At the DD-r2SCAN level, Cu on Ga's site next to Si on Ga's site in zinc-blende GaAs [F-43m] (in its lowest form at each charge) shows a charge-state -1 relaxation volume, Fermi level pinned to the valence band edge of -8.3 Å3, a defect relaxation volume in charge state -1 at E_F = E_CBM of -26.6 Å3, a lowest (most negative or least positive) strain derivative of the formation energy among defect orientations, (001) biaxial tension, charge state -1, Fermi level at the valence band maximum of 41 meV/%, an upper bound over defect orientations of the formation energy change per unit tensile biaxial strain in the (001) plane, charge -1, Fermi level at VBM of 46 meV/%, a rate of change of the formation energy with uniaxial-stress tensile strain along [110], q = -1, Fermi energy at the valence band edge, lowest value over orientations of 20 meV/% and a strain coefficient of the formation energy (tension positive) for uniaxial loading along [110] with free lateral relaxation, most positive over orientations, charge -1, Fermi level at E_V of 23 meV/%.
According to HSE06, Sb on Si's site next to Zn on Si's site in diamond cubic Si [Fd-3m] (in its lowest form at each charge) has a defect relaxation volume for q = 0 of 13.9 Å3, a minimum dE_f/dε over defect orientations for biaxial tensile strain in the (001) plane, charge state 0 of -125 meV/%, a maximum dE_f/dε over defect orientations for biaxial tensile strain in the (001) plane, charge state 0 of -97 meV/%, a dE_f/dε for uniaxial stress ∥ [110] (ε > 0 in tension, q = 0, min. over orientations) of -83 meV/% and a strain sensitivity of the defect formation energy under [110] uniaxial tensile stress, signed maximum over orientations (q = 0) of -22 meV/%.
At the GGA-PBEsol level, interstitial Ca in hexagonal La2O3 [P-3m1] (in the lowest form on its migration path) (remark: not checked against measurements) shows a charge-state +2 relaxation volume, Fermi level pinned to the valence band edge of 13.4 Å3 and a defect relaxation volume in charge state +2 at E_F = E_CBM of 14.1 Å3.
At the HSE06 level, the vacancy–Sc complex (VMg–ScMg) in magnesium monoxide (MgO) [Fm-3m, No. 225] (lowest-energy configuration for each charge state) (remark: not checked against measurements) shows a charge-state -1 relaxation volume, Fermi level pinned to the valence band edge of 5.6 Å3, a defect relaxation volume in charge state -1 at E_F = E_CBM of -4.8 Å3, a lowest (most negative or least positive) strain derivative of the formation energy among defect orientations, (001) biaxial tension, charge state -1, Fermi level at the valence band maximum of -85 meV/%, an upper bound over defect orientations of the formation energy change per unit tensile biaxial strain in the (001) plane, charge -1, Fermi level at VBM of -67 meV/%, a rate of change of the formation energy with uniaxial-stress tensile strain along [110], q = -1, Fermi energy at the valence band edge, lowest value over orientations of -40 meV/% and a strain coefficient of the formation energy (tension positive) for uniaxial loading along [110] with free lateral relaxation, most positive over orientations, charge -1, Fermi level at E_V of -27 meV/%.
According to r²SCAN, the vacancy–Si complex (VGa–SiGa) in wurtzite gallium mononitride [P6₃mc, No. 186] (lowest-energy configuration for each charge state) (remark: not checked against measurements) has a charge-state -2 relaxation volume, Fermi level pinned to the valence band edge of -2.8 Å3, a defect relaxation volume in charge state -2 at E_F = E_CBM of -14.2 Å3, a dE_f/dε_∥ ((001) biaxial strain, tension positive, charge state -2, E_F = E_VBM) of 75 meV/%, a rate of change of the formation energy with uniaxial-stress tensile strain along [100], q = -2, Fermi energy at the valence band edge, lowest value over orientations of 1 meV/% and a strain coefficient of the formation energy (tension positive) for uniaxial loading along [100] with free lateral relaxation, most positive over orientations, charge -2, Fermi level at E_V of 39 meV/%.
According to r²SCAN, a silicon–carbon divacancy (VSi–VC) in 4H-carborundum (lowest-energy configuration for each charge state) (remark: the spin is unsure; not checked against measurements) has a defect relaxation volume for q = 0 of -1.0 Å3, a formation energy sensitivity to equibiaxial tensile strain in the (001) plane for the defect with charge 0, ∂E_form/∂ε of 3 meV/%, a dE_f/dε for uniaxial stress ∥ [100] (ε > 0 in tension, q = 0, min. over orientations) of -24 meV/% and a strain sensitivity of the defect formation energy under [100] uniaxial tensile stress, signed maximum over orientations (q = 0) of 52 meV/%.
According to r²SCAN, the N–Al complex (NO–AlSi) in hafnium(IV) silicate (HfSiO₄) [I4₁/amd, No. 141] (lowest-energy configuration for each charge state) (remark: not checked against measurements) has a charge-state +3 relaxation volume, Fermi level pinned to the valence band edge of 7.5 Å3 and a defect relaxation volume in charge state +3 at E_F = E_CBM of 19.4 Å3.
According to r²SCAN, Mg on Hf's site next to Y on Hf's site in HfO2 [Pca21] (in its lowest form at each charge) (remark: not checked against measurements) has a defect relaxation volume for q = 0 of 7.6 Å3.
According to r²SCAN, the vacancy–Hf complex (VAl–HfAl) in theta-aluminium oxide (most stable configuration on the diffusion path) (remark: a rival form or path lies close; not checked against measurements) has a charge-state -2 relaxation volume, Fermi level pinned to the valence band edge of 10.6 Å3 and a defect relaxation volume in charge state -2 at E_F = E_CBM of -3.8 Å3.
At the DD-r2SCAN level, P on Si's site next to interstitial H in ZrSiO4 [I41/amd] (in its lowest form at each charge) (remark: not checked against measurements) shows a charge-state -2 relaxation volume, Fermi level pinned to the valence band edge of 7.8 Å3, a defect relaxation volume in charge state -2 at E_F = E_CBM of -0.8 Å3, a dE_f/dε_∥ ((001) biaxial strain, tension positive, charge state -2, E_F = E_VBM) of -17 meV/%, a rate of change of the formation energy with uniaxial-stress tensile strain along [100], q = -2, Fermi energy at the valence band edge, lowest value over orientations of -22 meV/% and a strain coefficient of the formation energy (tension positive) for uniaxial loading along [100] with free lateral relaxation, most positive over orientations, charge -2, Fermi level at E_V of 5 meV/%.
According to r²SCAN, Cl at an interstitial site (Clᵢ) in vanadium(III) nitride (VN) [P-6m2, No. 187] (most stable configuration, Cl on the site of a displaced N atom, 6 V and 9 N neighboring Cl, host N left off lattice positions) (remark: rough, from a coarse k-mesh) has a relaxation volume ΔV_rel of 20.7 Å3.
According to r²SCAN, the Zn–Si complex (ZnIn–SiIn) in bixbyite indium sesquioxide (lowest-energy configuration for each charge state) (remark: not checked against measurements) has a defect relaxation volume for q = 0 of -12.1 Å3, a minimum dE_f/dε over defect orientations for biaxial tensile strain in the (001) plane, charge state 0 of 51 meV/%, a maximum dE_f/dε over defect orientations for biaxial tensile strain in the (001) plane, charge state 0 of 182 meV/%, a dE_f/dε for uniaxial stress ∥ [110] (ε > 0 in tension, q = 0, min. over orientations) of 2 meV/% and a strain sensitivity of the defect formation energy under [110] uniaxial tensile stress, signed maximum over orientations (q = 0) of 74 meV/%.
At the r²SCAN level, the vacancy–N complex (V_Al–Nᵢ) in IrAl [Pm-3m, No. 221] (remark: only metastable, as the same atoms are lower as a pair) shows a relaxation volume V_rel calculated with a supercell of 216 lattice sites of 0.3 Å3, a minimum interatomic distance between the defect atom and Al of 1.80 angstrom, a separation between the N defect and the vacancy center of 1.44 angstrom and a QTAIM charge of the N defect atom of -1.41 e.
At the HSE06 level, the Si–Ge complex (SiY–GeY) in cubic yttrium(III) oxide (lowest-energy configuration for each charge state) (remark: not checked against measurements) shows a charge-state +2 relaxation volume, Fermi level pinned to the valence band edge of -22.4 Å3, a defect relaxation volume in charge state +2 at E_F = E_CBM of -13.1 Å3, a lowest (most negative or least positive) strain derivative of the formation energy among defect orientations, (001) biaxial tension, charge state +2, Fermi level at the valence band maximum of 100 meV/%, an upper bound over defect orientations of the formation energy change per unit tensile biaxial strain in the (001) plane, charge +2, Fermi level at VBM of 300 meV/%, a rate of change of the formation energy with uniaxial-stress tensile strain along [110], q = +2, Fermi energy at the valence band edge, lowest value over orientations of -16 meV/% and a strain coefficient of the formation energy (tension positive) for uniaxial loading along [110] with free lateral relaxation, most positive over orientations, charge +2, Fermi level at E_V of 137 meV/%.
At the DD-r2SCAN level, S on N's site next to S on N's site in wurtzite AlN [P63mc] (in its lowest form at each charge) (remark: not checked against measurements) shows a charge-state -1 relaxation volume, Fermi level pinned to the valence band edge of 31.5 Å3, a defect relaxation volume in charge state -1 at E_F = E_CBM of 24.5 Å3, a dE_f/dε_∥ ((001) biaxial strain, tension positive, charge state -1, E_F = E_VBM) of -654 meV/%, a rate of change of the formation energy with uniaxial-stress tensile strain along [100], q = -1, Fermi energy at the valence band edge, lowest value over orientations of -250 meV/% and a strain coefficient of the formation energy (tension positive) for uniaxial loading along [100] with free lateral relaxation, most positive over orientations, charge -1, Fermi level at E_V of -197 meV/%.
According to r²SCAN, C at an interstitial site (Cᵢ) in zinc-blende gallium monophosphide (most stable configuration on the diffusion path) (remark: not checked against measurements) has a charge-state +2 relaxation volume, Fermi level pinned to the valence band edge of 15.3 Å3 and a defect relaxation volume in charge state +2 at E_F = E_CBM of 9.1 Å3.
At the DD-r2SCAN level, the Y–F complex (YZr–FO) in ordered Hf₀.₅Zr₀.₅O₂ [Pc, No. 7] (ordered alloy, lowest-energy configuration for each charge state) (remark: not checked against measurements) shows a charge-state -2 relaxation volume, Fermi level pinned to the valence band edge of 10.4 Å3, a defect relaxation volume in charge state -2 at E_F = E_CBM of 6.0 Å3, a dE_f/dε_∥ ((001) biaxial strain, tension positive, charge state -2, E_F = E_VBM) of -90 meV/% and a strain coefficient of the formation energy for uniaxial stress along [100], tension positive, charge state q = -2, E_F = VBM of 14 meV/%.
According to r²SCAN, interstitial Br diffusion in ruthenium monoaluminide (RuAl) [Pm-3m, No. 221] (highest-lying saddle configuration for diffusion in 3D, bromine neighboured by 4 Ru and 4 Al, host ruthenium dislodged from lattice sites) (remark: rough, from a coarse k-mesh) has a relaxation volume ΔV_rel of 30.1 Å3.
According to r²SCAN, C trapped at a vacancy in rhenium (Re) [P6₃/mmc, No. 194] (carbon with 5 Re in its first coordination shell) (remark: rough, from a coarse k-mesh) has a relaxation volume ΔV_rel of 0.7 Å3.
According to r²SCAN, Be on B's site next to interstitial H in cubic BAs [F-43m] (in its lowest form at each charge) (remark: not checked against measurements) has a defect relaxation volume for q = 0 of 9.5 Å3, a minimum dE_f/dε over defect orientations for biaxial tensile strain in the (001) plane, charge state 0 of -132 meV/%, a maximum dE_f/dε over defect orientations for biaxial tensile strain in the (001) plane, charge state 0 of -120 meV/%, a dE_f/dε for uniaxial stress ∥ [110] (ε > 0 in tension, q = 0, min. over orientations) of -72 meV/% and a strain sensitivity of the defect formation energy under [110] uniaxial tensile stress, signed maximum over orientations (q = 0) of -46 meV/%.
At the HSE06 level, the Si–N complex (SiAl–NO) in rhombohedral perovskite lanthanum aluminum oxide (lowest-energy configuration for each charge state) (remark: rough, as the host's stress is far from linear; not checked against measurements) shows a charge-state +1 relaxation volume, Fermi level pinned to the valence band edge of -2.4 Å3 and a defect relaxation volume in charge state +1 at E_F = E_CBM of -3.8 Å3.
According to r²SCAN, Ta replacing In (TaIn) in zinc-blende indium monophosphide (lowest-energy configuration for each charge state) has a defect relaxation volume for q = 0 of -4.7 Å3, a formation energy sensitivity to equibiaxial tensile strain in the (001) plane for the defect with charge 0, ∂E_form/∂ε of 18 meV/% and a formation energy change per unit tensile strain under [110] uniaxial stress, defect charge 0 of 9 meV/%.
According to HSE06, the O–B complex (OC–BC) in diamond (carbon) (lowest-energy configuration for each charge state) (remark: the spin is unsure) has a charge-state -1 relaxation volume, Fermi level pinned to the valence band edge of 5.5 Å3, a defect relaxation volume in charge state -1 at E_F = E_CBM of 4.7 Å3, a lowest (most negative or least positive) strain derivative of the formation energy among defect orientations, (001) biaxial tension, charge state -1, Fermi level at the valence band maximum of -327 meV/%, an upper bound over defect orientations of the formation energy change per unit tensile biaxial strain in the (001) plane, charge -1, Fermi level at VBM of -200 meV/%, a rate of change of the formation energy with uniaxial-stress tensile strain along [110], q = -1, Fermi energy at the valence band edge, lowest value over orientations of -205 meV/% and a strain coefficient of the formation energy (tension positive) for uniaxial loading along [110] with free lateral relaxation, most positive over orientations, charge -1, Fermi level at E_V of 7 meV/%.
At the HSE06 level, the Y–N complex (YZr–NO) in m-zirconium oxide (lowest-energy configuration for each charge state) (remark: not checked against measurements) shows a charge-state +3 relaxation volume, Fermi level pinned to the valence band edge of 12.2 Å3 and a defect relaxation volume in charge state +3 at E_F = E_CBM of 10.5 Å3.
According to DD-r2SCAN, the Mg–Ge complex (MgSi–GeSi) in α-quartz silicon(IV) oxide [P3₂21, No. 154] (lowest-energy configuration for each charge state) (remark: depends on the cell's size; not checked against measurements) has a defect relaxation volume for q = 0 of 23.7 Å3, a formation energy sensitivity to equibiaxial tensile strain in the (001) plane for the defect with charge 0, ∂E_form/∂ε of -152 meV/%, a dE_f/dε for uniaxial stress ∥ [100] (ε > 0 in tension, q = 0, min. over orientations) of -121 meV/% and a strain sensitivity of the defect formation energy under [100] uniaxial tensile stress, signed maximum over orientations (q = 0) of 10 meV/%.
At the HSEsol level, Ca on Sn's site in rutile SnO2 [P42/mnm] (in its lowest form at each charge) (remark: not checked against measurements) shows a defect relaxation volume for q = 0 of 12.0 Å3.
At the HSE06 level, the S–Na complex (SO–NaZn) in wurtzite zinc monoxide [P6₃mc, No. 186] (lowest-energy configuration for each charge state) (remark: the pair may not be bound; not checked against measurements) shows a charge-state -1 relaxation volume, Fermi level pinned to the valence band edge of 15.6 Å3, a defect relaxation volume in charge state -1 at E_F = E_CBM of 13.1 Å3, a dE_f/dε_∥ ((001) biaxial strain, tension positive, charge state -1, E_F = E_VBM) of -179 meV/% and a strain coefficient of the formation energy for uniaxial stress along [100], tension positive, charge state q = -1, E_F = VBM of -50 meV/%.
According to r²SCAN, the vacancy–S complex (VN–SN) in θ-tantalum(III) nitride [P-6m2, No. 187] (most stable configuration on the diffusion path) (remark: a rival form or path lies close; not checked against measurements) has a relaxation volume ΔV_rel of 9.4 Å3.
At the r²SCAN level, Ar at an interstitial site (Arᵢ) in cobalt disilicide (CoSi₂) [Fm-3m, No. 225] (energetically most favorable site, Ar dislodges Co and takes its place, 8 Si and 1 Co around Ar, host Co moved off regular sites) (remark: rough, from a coarse k-mesh) shows a relaxation volume ΔV_rel of 25.1 Å3.
At the r²SCAN level, I at an interstitial site (Iᵢ) in palladium (Pd) [Fm-3m, No. 225] (another low-energy configuration, I with 7 neighboring Pd, 1.79 Å from the closest Pd site of the perfect crystal) (remark: run without spin, though r2SCAN would give the crystal moments; rough, from a coarse k-mesh) shows a relaxation volume ΔV_rel of 37.5 Å3.
According to GGA-PBEsol, S on O's site next to a vacancy of O in beta-Ga2O3 [C2/m] (in the lowest form on its migration path) (remark: a rival form or path lies close; not checked against measurements) has a defect relaxation volume for q = 0 of 6.4 Å3.
According to r²SCAN, the rearranged defect that replaces one Al with O in Al₃Ni [Pnma, No. 62] has a relaxation volume V_rel calculated with a supercell of 192 lattice sites of -5.2 Å3, a minimum interatomic distance between the defect atom and Al of 1.83 angstrom and a QTAIM charge of the O defect atom of -1.88 e.